{"formula": "the Σ27 (552)[1-10] symmetric tilt grain boundary in fcc Rh", "xc": "DFT (r2SCAN)", "remark": "not checked against measurements", "work of separation from the relaxed surface energies of the pristine crystal [J/m^2]": 3.77, "work of cohesion of the perfect crystal across the grain-boundary planes [J/m^2]": 5.12}
{"formula": "charge-compensated Ca-doped tetragonal Hf₀.₅Zr₀.₅O₂ (P42/nmc) with Ca on 3.12% of cation sites and vacancies on 1.56% of O sites", "case": "relaxed lattice parameters and positions (zero stress), one Zr₁₆Hf₁₅CaO₆₃ SQS, no configurational averaging", "xc": "hybrid DFT (HSE06)", "remark": "not checked against measurements", "mean electronic dielectric constant": 4.54}
{"formula": "α-quartz SiO2(0001) with 9.7 geminal silanols per nm²", "case": "etch step (*O)2SiF2 + HF(g) + H2O(g) → (*O)SiF3 + *OH + H2O(g) (HF breaking the Si-O back bond, with H2O as the proton's relay), 1.44 nm² cell", "xc": "ωB97M-V//r2SCAN+rVV10", "remark": "r2SCAN+rVV10 missed its lab check on barriers; a higher saddle may lie on the way; a lower path may exist; the saddle covers only a later part of the step", "activation energy from the adsorbed state [eV]": 1.19, "ETS relative to the separated reactants [eV]": -0.02}
{"formula": "amorphous InGaZnO₄ (a-InGaZnO₄)", "case": "In atom (bonded to 6 O; 3.95 Å from the defect) at interstitial H (charge -1; as H on metal; nearest metals Zn at 1.6 Å, Zn at 1.7 Å, In at 3.2 Å, In at 3.2 Å and Ga at 3.3 Å)", "xc": "LAK on r2SCAN geometries", "remark": "such values missed their lab check, which had only other elements; a learned potential made the glass; usually not the lowest form at this charge; the sign means little, as η is near 1", "¹¹⁵In NMR quadrupolar coupling parameter C_Q [MHz]": 83}
{"formula": "amorphous In-Ga-Zn oxide (In:Ga:Zn = 2:1:2)", "case": "Zn atom (bonded to 4 O; 3.90 Å from the defect) at interstitial H (charge -1; as H on metal; nearest metals Zn at 1.8 Å, In at 1.8 Å, Zn at 3.0 Å, Ga at 3.0 Å and In at 3.0 Å)", "xc": "DFT (r2SCAN)", "remark": "not checked against measurements; a learned potential made the glass; usually not the lowest form at this charge; includes a lasting rearrangement of the glass; without the cell's charged background, about 0.2 eV higher per unit of positive charge; with the core hole its sign may differ", "initial-state Zn 1s core-level shift (CLS) from the mean Zn binding energy in the defect-free film [eV]": -0.10, "Zn 1s binding energy shift without final-state effects, relative to the same atom in the absence of the defect [eV]": 0.10}
{"formula": "LaIr₂As₂", "sg": "P4/nmm", "case": "crystal structure from r2SCAN", "xc": "HSE06 + Boltzmann transport with a constant relaxation time", "remark": "the same calculation in r2SCAN missed its lab check on Hall coefficients for a constant mean free path", "ordinary Hall effect (OHE) coefficient in a weak a-axis magnetic field at 295 K (negative for electrons) [×10⁻¹⁰ m³/C]": 2.73, "ordinary weak-field Hall coefficient at 295 K with the field along the c axis (negative for electron-like carriers) [×10⁻¹⁰ m³/C]": 4.17, "directionally averaged low-field Hall coefficient R0 at T = 295 K [×10⁻¹⁰ m³/C]": 3.21}
{"formula": "cassiterite (SnO₂)", "case": "N–vacancy complex (N_O–Vac_O), charge +2, spin 1/2, about C2v symmetry, nucleus: Sn with 4 O at 1.96 to 2.04 Å and 1 N at 2.07 Å, 2.07 Å from the atom with the most spin, mean of 2 alike", "xc": "DD-PBE0 on HSE06 geometries", "remark": "the isotropic part lacks core polarization", "a_iso(¹¹⁹Sn) [MHz]": 435, "axial hyperfine parameter b(¹¹⁹Sn) in A∥ = a + 2b [MHz]": 10.5}
{"formula": "hexagonal MoP", "case": "crystal structure from r2SCAN", "xc": "PBEsol + Boltzmann transport with a constant mean free path", "remark": "not checked against measurements", "transverse orbital magnetoresistance Δρ/ρ at Bλ = 100 T nm (averaged over three axes) [%]": 0.17, "transverse orbital magnetoresistance Δρ/ρ at Bλ = 1000 T nm (averaged over three axes) [%]": 8.2, "three-axis-averaged longitudinal orbital magnetoresistance at Bλ = 100 T·nm [%]": 0.054, "three-axis-averaged longitudinal orbital magnetoresistance at Bλ = 1000 T·nm [%]": 3.2}
{"formula": "isolated neutral Li–Be atom pair", "case": "most stable electronic state found, E = 0 for the dissociated atoms", "xc": "scalar-relativistic MP2", "remark": "not checked against measurements", "two-body interaction energy at 1.2 Å separation [eV]": 5.826, "two-body interaction energy at 1.3 Å separation [eV]": 4.571, "two-body interaction energy at 1.4 Å separation [eV]": 3.456, "two-body interaction energy at 1.5 Å separation [eV]": 2.566, "two-body interaction energy at 1.6 Å separation [eV]": 1.875, "two-body interaction energy at 1.8 Å separation [eV]": 0.987}
{"formula": "Si(100)-(2×1), with one H on each dimer atom", "case": "etch step (*Ge)2(*SiH)SiF + HF(g) + H2O(g) → (*Ge)(*SiH)SiF2 + *GeH + H2O(g) (HF breaking the Si-Ge back bond, with H2O as the proton's relay; Ge in place of two of the site's Si neighbours), 1.18 nm² cell", "xc": "r2SCAN+rVV10", "zero-point vibrational energy correction to the coadsorption energy of both reactants before reaction [eV]": 0.18, "change in zero-point energy from the separated reactants to the separated products [eV]": 0.01}
{"formula": "yttrium- and silicon-doped Pca2_1 HfO₂ with the two dopants on 12.5% and 6.25% of the cation sites respectively and 3.12% of the O sites vacant for charge compensation", "case": "zero pressure, single Hf₂₆Y₄Si₂O₆₂ SQS realization, lowest switching path found with all atoms free to move independently, 32 f.u.", "xc": "r2SCAN+rVV10", "remark": "the polar phase is strongly distorted", "V/N_cation at the transition state [Å³]": 33.77, "calculated band gap (at the transition state) [eV]": 4.39}
{"formula": "amorphous Si3N4 with 4.3 NH2 and 4.3 NH per nm²", "case": "(cyclopentadienyl)tris(dimethylamido)hafnium adsorbed on a full inhibitor layer of benzotriazole (bound by benzotriazole + NH2* → C6H4N3* + NH3; 3.4 per nm²), less one molecule per cell,, 1.16 nm² cell", "xc": "transition-state theory on rev-vdW-DF2//r2SCAN+rVV10", "remark": "not checked against measurements; one patch of a glass that a learned potential made; the slab has a lower form; with estimated vibrations", "activation energy for molecular desorption from the Arrhenius equation at 250 °C [eV]": 0.70, "log10[k_des,mol (s⁻¹)] at 150 °C": 10.8, "log10[k_des,mol (s⁻¹)] at 250 °C": 12.4}
{"formula": "SiH3N(C(CH3)(NCH3))(CH3) adsorbed on Ni/Si-terminated NiSi(010) (axes b < a < c)", "xc": "rev-vdW-DF2", "shortest N–Si bond length between adsorbate and surface [Å]": 1.88, "shortest Si–Ni bond length between adsorbate and surface [Å]": 2.22, "shortest H–Ni bond length between adsorbate and surface [Å]": 1.62, "maximum C–N bond distance in the adsorbate [Å]": 1.47, "internal C-C bond length of the adsorbate [Å]": 1.50, "N-Si bond length of the adsorbed species [Å]": 1.84}
{"formula": "SiHOC(CF₃)(CHC(CF₃)(O))* → hfac* + SiH* on Ir(211)", "case": "hfac: hexafluoroacetylacetonate", "xc": "rev-vdW-DF2", "remark": "not checked against measurements", "ΔE of reaction with adsorbates at infinite separation [eV]": -0.51}
{"formula": "PtCp adsorbed on Si-terminated PtSi(011) (axes b < a < c)", "xc": "r2SCAN+rVV10//rev-vdW-DF2", "remark": "the same calculation in rev-vdW-DF2 missed its lab check", "formation energy referenced to solid Pt and gas-phase CH₄ and H₂ [eV]": 5.32}
{"formula": "[GeF₄(OH)(H₂O)]⁻(aq)", "case": "octahedral, S = 0", "xc": "ωB97M-V/SMD//B3LYP-D4 with no outer waters", "HOMO energy level (E_HOMO) [eV]": -11.133, "lowest unoccupied MO energy (orbital may be spatially diffuse) [eV]": 0.711, "solvation free energy (continuum model) [kJ/mol]": -308.0, "μ about the COM [D]": 7.96}
{"formula": "substitutional Co on the Cu sublattice at the Σ5 (310)/[001] STGB in θ-CuAl₂", "case": "solute concentration at the boundary of 1 atom/0.91 nm²", "xc": "RPBE", "remark": "not checked against measurements", "Rice-Wang ΔW_sep per solute, most favorable free-surface site on either side of the fracture (< 0 embrittling) [eV]": 0.05}
{"formula": "step from cyclo[C(C(C)(CH₃))CHCHC(CH₃)CHCH]* and O* (initial state) to cyclo[C(C(C)(CH₃))CHCHC(CH₂)CHCH]* and OH* (final state) on the Ru(0001) facet", "xc": "rev-vdW-DF2", "length of the breaking C-H bond in the transition state [Å]": 1.40, "length of the forming H-O bond in the transition state [Å]": 1.27, "abs(ν_imag) at the TS, rigid slab [cm-1]": 1467, "q_ads(TS), net Bader charge [e]": -1.53, "ZPVE correction to the forward barrier height [eV]": -0.15}
{"formula": "Ta₃N₅", "sg": "Cmcm", "case": "Zn incorporated on the Ta sublattice (Zn_Ta), occupying 8f with 6 N neighbours at an average 2.09 Å", "xc": "DD-RSH-CAM", "ZPL for capture of a valence-band hole (initial charge state 0) [eV]": 1.23, "structural relaxation energy after a defect of charge 0 captures a hole [eV]": 0.89, "mean phonon energy Eph for capture of a hole by the 0 charge state [meV]": 98, "classical barrier ΔEb for non-radiative hole capture in the 0 charge state [eV]": 0.03}
{"formula": "hydroxylated monoclinic ZrO2(-111), with 4.5 bridging OH per nm²", "case": "band of the bend of OH bonded to two Zr (the higher in wavenumber of 2 such; 5 modes per cell) at the reacting site before the step O-H* + HfCl4 → O-HfCl3* + HCl, 1.3 nm² cell", "xc": "rev-vdW-DF2", "remark": "not checked against measurements", "out-of-plane IR intensity per cell [km/mol]": 56}
{"formula": "amorphous SiOₓ with x = 1.5 (modelled as Si44O66)", "case": "reaction Si-O + H2O → Si-OH + H-O of one molecule with one Si-O bond, at one 1.64 Å bond picked as typical, with the attacked Si bonded to 4 O, and the leaving O to 2 Si at an angle of 124° to the bond", "xc": "r2SCAN+rVV10", "remark": "this method missed its lab check on reaction energies; the glass is a bond-switching model", "ΔEr with respect to the isolated gas molecule and the empty glass host (exothermic if < 0) [eV]": 0.62}
{"formula": "amorphous Al₂O₃ with a surface OH concentration of 7.2 × 10¹⁴ cm⁻²", "case": "etch step *Al + *OH + HCl(g) + H2O(g) → *Al-Cl + H2O(g) + H2O(g) (HCl turning OH into H2O, with H2O as the proton's relay), A = 1.11 nm² per surface cell", "xc": "r2SCAN+rVV10", "remark": "one patch of a glass that a learned potential made; other bonds change too; the surface is metastable, as it has a lower form", "change in zero-point energy from the separated reactants to the separated products [eV]": 0.05}
{"formula": "initially bare bixbyite In2O3(111), after adsorbing 10.1 HCl per nm²", "case": "reaction HCl(g) → HCl(surface, split or whole), 1.78 nm² cell", "xc": "(RPA+rSE)@PBEsol//r2SCAN+rVV10", "remark": "not checked against measurements; a rebuilt layer, which a real surface needn't reach", "average reaction energy from zero to this coverage [eV]": -1.15}
{"formula": "TiCl₃ on N/Ti-terminated TiN(100)", "xc": "detailed balance with unit sticking on RPBE//rev-vdW-DF2", "remark": "the same calculation in rev-vdW-DF2 missed its lab check on binding energies", "desorption rate constant at 200 °C, log10(k/s⁻¹)": -0.5, "desorption rate constant at 300 °C, log10(k/s⁻¹)": 2.7, "desorption rate constant at 400 °C, log10(k/s⁻¹)": 4.9}